Calculated properties

HSE06 hybrid DFT gives a Pt-on-Al substitution in Al₃YN₄ [No. 8] (ordered compound, not a random alloy, Wyckoff site 2a, 4 × N at d_avg = 1.95 Å) a nearest-neighbour Pt–N distance, charge state 0 of 1.98 Å, a displacement of Pt from the lattice site in charge state 0 of 0.29 Å, a nearest-neighbour Pt–N distance, charge state -1 of 1.98 Å, a displacement of Pt from the lattice site in charge state -1 of 0.62 Å, a nearest-neighbour Pt–N distance, charge state -2 of 2.09 Å and a displacement of Pt from the lattice site in charge state -2 of 0.70 Å.